Simulation summary

compound & space group & system & method & remark & result \\
\hline
Li2RhGa & F-43m & - & DFT-PBEsol & not checked against measurements & specific Sharvin conductance, (001) plane 0.817 ×10¹⁵ S/m²; specific Sharvin conductance, (110) plane 0.775 ×10¹⁵ S/m²; specific Sharvin conductance, (111) plane 0.774 ×10¹⁵ S/m²; ballistic conductance per area, mean over all planes 0.793 ×10¹⁵ S/m² \\
RuH⁻ + Cl dissociation channel of isolated RuHCl⁻ & - & - & ωB97M-V//ωB97X-D3(BJ) & not checked against measurements; spin-contaminated & ΔE$_{diss}$(0 K) 5.15 eV \\
CuAl2 & I4/mcm & S trapped at a vacancy of Al, S next to 4 Al and 2 Cu, including the vacancy's formation, S taken from H2S with release of H2, removed Al referred to the pure element & r²SCAN+rVV10 on rescaled r²SCAN geometries & not checked against measurements & solution energy without ZPE correction 0.52 eV; ZPE-corrected solution energy (ZPE from r2SCAN) 0.43 eV \\
cubic boron nitride & - & B self-interstitial, charge +2, spin 1/2, about C3v symmetry, nucleus: N with 5 B at 1.48 to 1.71 Å, 1.48 Å from the atom with the most spin, mean of 3 alike & DFT-HSE06 & this charge is never the stable one & ¹⁴N isotropic hyperfine coupling constant 6.46 MHz; ¹⁴N anisotropic hyperfine constant b (A∥ = a + 2b) 2.48 MHz; e²Qq/h (¹⁴N) -1.11 MHz; asymmetry of the EFG tensor 0.52; atomic spin population (Voronoi partitioning) 0.041 electrons; net s-electron spin within the atom's projector augmented-wave sphere 0.002 electrons \\
amorphous InGaZnO4 & - & In atom (neighbours O at 2.06, 2.08, 2.11, 2.14 and 2.17 Å; nearest metal Ga at 3.07 Å; 3.7 Å from the defect) at an O vacancy (charge +1; the missing O was bonded to 1 In, 2 Ga and 1 Zn; nearest metals Ga at 1.8 Å, Zn at 2.1 Å, In at 2.3 Å, Ga at 2.3 Å and Ga at 3.4 Å) & HSE06 on r²SCAN geometries & a learned potential made the glass; it may ionize in a larger cell; this form is never the stable one in HSE06 & s-channel spin population in the atom's projector augmented-wave sphere 0.003 electrons; p-electron spin moment of the atom within its PAW sphere 0.000 electrons; n$_d$↑ − n$_d$↓ in the atom's PAW sphere 0.000 electrons \\
Al-site vacancy at the Al$_2$Ca(311) surface (C15, Ca-terminated) & - & unreconstructed, termination with the lowest surface energy & r²SCAN + transition-state theory with r²SCAN vibrations & this method missed its lab check on pure metals' adatoms; a lower path may exist; this ideal face wouldn't be stable in equilibrium & log₁₀(D$_⊥$ / cm² s⁻¹) of the defect at 300 °C, perpendicular to [0$\bar{1}$1] -16.0; log10(δD_s / cm³ s⁻¹) at 100 °C across [0$\bar{1}$1], stoichiometric crystal -35.5; log10(δD_s / cm³ s⁻¹) at 300 °C across [0$\bar{1}$1], stoichiometric crystal -26.0; log10(δD_s / cm³ s⁻¹) at 400 °C across [0$\bar{1}$1], stoichiometric crystal -23.4 \\
Sn$_2$CuBa & #63 & crystal structure from r2SCAN, cell edges c, a, b in order of increasing length & HSE06 + Boltzmann transport with a constant mean free path & the same calculation in r2SCAN missed its lab check; so anisotropic that a polycrystal's value can lie far from the mean & apparent carrier concentration from the magnitude of the mean Hall coefficient at 295 K 4.86 ×10²² cm⁻³; Hall mobility μ$_H$ at 295 K per nanometer of mean free path 0.660 cm²/(V s) \\
the reactant complex of the gas-phase protolysis InCl3 + N2H4 → In(NH2NH)Cl2 + HCl & - & singlet & PW6B95-D3(BJ)//ωB97X-D3(BJ) & not checked against measurements & H(298 K) − ΣH(free reactants, 298 K) -116.8 kJ mol⁻¹ \\